Computed values

Q: What does SevenNet-0 (machine-learned potential) give for Y2ScO4Cl (P4/mmm, No. 123) (remark: without LO-TO splitting)?
A: The highest optical phonon frequency at Γ is 575 cm⁻¹.

Q: What does DFT-r2SCAN give for AlB2-type magnesium diboride (+4.5% uniaxial strain along [1-100])?
A: The total density of states (TDOS) at E_F is 0.218 states/eV per atom, the Fermi velocity averaged over the Fermi surface is 8.842 10⁵ m/s, the ΔE vs. the undeformed cell is 24.30 meV/atom and the axial stress under uniaxial loading (tensile positive) is 17.92 GPa.

Q: What does DFT-PBEsol give for ZnMg5O6 (Cmmm, No. 65) (-1% biaxial strain in the (001) plane)?
A: The computed band gap is 2.84 eV.

Q: What does PET-MAD-S 1.6 (machine-learned potential) give for In2ScYN4 (Cm, No. 8) (-2% biaxial strain in the (100) plane)?
A: The volume per atom is 12.4 Å^3/atom.

Q: What does PBE+D3(BJ) give for Ba3Si2 (P43212, No. 96)?
A: The electron effective mass m* is 1.48 m₀.

Task: estimate the GW (G0W0@PBE) result for ilmenite-type lithium metaarsenate (R-3, No. 148) (+1.6% biaxial strain in the (0001) plane).
Answer: computed direct gap E_g,dir 5.748 eV

Task: estimate the DFT-PBE result for GaInS3 (P63/mmc, No. 194) (remark: without LO-TO splitting).
Answer: highest optical phonon frequency at Γ 348 cm⁻¹

Q: What does DFT (LDA) give for WRhCd2 (Fm-3m)?
A: The computed band gap is 0.00 eV.

Task: estimate the PET-OMat-S+D3(BJ) (machine-learned potential) result for Li2NbBiO6 (R-3).
Answer: volume per atom 11.4 Å^3/atom

Task: estimate the EAM (force field) result for L11 CuPt (R-3m).
Answer: volume per atom 12.8 Å^3/atom

Q: What does DFT-r2SCAN give for Sn2PbBaO6 (Amm2, No. 38) (+1% biaxial strain in the (001) plane) (remark: doubtful)?
A: The harmonic average of the effective mass of holes over crystal directions is 1.449 m₀.

Task: estimate the rev-vdW-DF2 result for MoWS2Te2 (Cm, No. 8).
Answer: harmonic average of the effective mass of holes over crystal directions 1.462 m₀